DFT results

With r²SCAN on r²SCAN+rVV10 geometries, we obtain for an unsupported 2-cation-layer Hf0.5Zr0.5O2 (001) slab cleaved from the tetragonal P42/nmc phase (indexed with a = 3.6 Å, b = 3.6 Å, c = 5.2 Å, Hf and Zr on alternating planes, each surface with 2 × (2 F in place of one O) per 26 Å²) (remark: not checked against measurements; the film left that phase as it relaxed, and what it became depends on the search; the bare film was held to its symmetry) a substitution energy per O replaced with 2 F, relative to the clean slab, with HF as reactant and H2O as by-product (negative if exothermic) of -2.271 eV.

Calculations on a free-standing (011) film of 8 cation layers cut from polar orthorhombic (Pca21) HfO2 (polar axis c, with 4 H2O taken up on each face and 1 × (H⁺ taken off on the positive face and H⁺ added on the negative face) per 37 Å² cell) with LDA on r²SCAN+rVV10 geometries (remark: not checked against measurements; rough, as the bare film leaves this phase) yield a total adsorption energy E_ads of H2O per cell, referenced to the clean film (negative = exothermic) of -12.172 eV.

Calculations on a freestanding (111)-oriented ZrO2 thin film 5 cation layers thick, cut from the ferroelectric orthorhombic Pca2_1 phase (P ∥ c, 6 H2O(ads) per face, 46 Å² cell) with PBEsol on r²SCAN+rVV10 geometries (remark: the same calculation in r2SCAN+rVV10 missed its lab check; includes the effect of the field from its faces' net charge) yield a ΔE_ads per H2O vs. the bare slab (exothermic if negative) of -0.968 eV.